InTeI (P2_1/c, no. 14)
functional: r²SCAN+rVV10
modulus of rigidity (G): 6.9 GPa
E: 17.9 GPa
lateral contraction ratio ν: 0.30
mass density: 5.24 g/cm3
bulk modulus under hydrostatic loading: 13.3 GPa
universal elastic anisotropy index: 3.5
measured: density = 5.07 g/cm³ (monoclinic, experimental density, not X-ray)

C10H12N2O4S (P-1, no. 2)
functional: r²SCAN+rVV10
stiffness coefficient c44: 10.8 GPa
stiffness coefficient c55: 10.0 GPa
stiffness coefficient c66: 4.7 GPa
stiffness coefficient c14: -3.0 GPa
stiffness coefficient c15: 0.0 GPa
stiffness coefficient c16: -1.9 GPa